Calculated properties

formula	symmetry	system	theory	remark	surface energy [J/m²]
Zn₂Ti Laves phase	-	(213̄0)-oriented surface	r2SCAN	-	1.83
Zn₅Ni₅Sr₂	Cmmm, No. 65	(111)-oriented surface, non-spin-polarized	r2SCAN	-	1.16
CaNi₃C₄O₁₂	R32, No. 155	(101̄1)-oriented surface	r²SCAN+U	-	0.59
KTaO₈P₂	P2₁/c, No. 14	(001)-oriented surface	r2SCAN	-	0.34
Ag₃AsSe₄	Pmn2₁, No. 31	(120)-oriented surface	r2SCAN	perhaps lowered by a distortion	0.19
Zr₂HfN	C222₁, No. 20	(001)-oriented surface	r2SCAN	-	2.25
PbHg₅	Pmmn, No. 59	(021)-oriented surface	r²SCAN+rVV10	-	0.49
Mg₄BaSi₂	Cmmm, No. 65	(061)-oriented surface	r2SCAN	-	0.77
Ga₄Mg₄Sm₃	Immm, No. 71	(121)-oriented surface	r2SCAN	-	1.07
N2O	Pnma	(102) surface	r²SCAN+rVV10	-	0.13
MoO₅P	P4/n, No. 85	(001)-oriented surface	r²SCAN+rVV10	-	0.36
AuRbS	Cmcm, No. 63	(110)-oriented surface	r²SCAN+rVV10	-	0.31
GaTa₂	I4/mcm, No. 140	(101)-oriented surface	r2SCAN	-	2.64
B1 SrO	-	(100)-oriented surface	r²SCAN+rVV10	-	0.76
InPd₂As	P2₁/c, No. 14	(111)-oriented surface	r2SCAN	-	1.01
In2TeSe4	I4/m	(110) surface	r²SCAN+rVV10	-	0.36
Cu₃Ti₂	P4/nmm, No. 129	(101)-oriented surface	r²SCAN+rVV10	-	2.60
Al₅ZnO₈	F4̄3m, No. 216	(311)-oriented surface	PBEsol	perhaps lowered by a distortion	0.31
CuNb₂Si₂	P4/mbm, No. 127	(201)-oriented surface	r2SCAN	-	1.76
SnZnSbP	Cc, No. 9	(111̄)-oriented surface	r2SCAN	may be polar	0.67
Zn₃CdTe₄	I4̄2m, No. 121	(110)-oriented surface	r2SCAN	-	0.30
GaPtSm	Pnma, No. 62	(201)-oriented surface	r2SCAN	-	1.29
BeCaTe₂	I4̄2d, No. 122	(211)-oriented surface	r2SCAN	perhaps lowered by a distortion	0.34
Ru₃W	P6₃/mmc, No. 194	(202̄1)-oriented surface	r2SCAN	-	3.00
Al₃ScN₄	Pmn2₁, No. 31	(120)-oriented surface	r2SCAN	-	2.03
Bi₂Ca₂Se₅	P3̄m1, No. 164	(0001)-oriented surface	r2SCAN	-	0.04
InBa₂SbSe₅	Cmc2₁, No. 36	(112)-oriented surface	r2SCAN	-	0.45
AgAsO₃	R3̄, No. 148	(112̄0)-oriented surface	r2SCAN	-	0.54
monoclinic double perovskite NbYSr₂O₆	-	(101̄)-oriented surface	r2SCAN	-	1.18
SiAsN3	P21	(21-1) surface	r2SCAN	may be polar	1.60
SnMg	P4/mmm, No. 123	(111)-oriented surface	r2SCAN	-	0.50
HgMg₃Te₄	P4̄3m, No. 215	(210)-oriented surface	r²SCAN+rVV10	-	0.45